First-principles data

A neutral Rh-on-Ti antisite defect in intermetallic Mg3TiRh4 (space group R-3m, no. 166) (32-atom cell) was studied in TM, where its electronic density of states near the Fermi level (within about 0.4 eV) equals 0.560 states/eV per atom.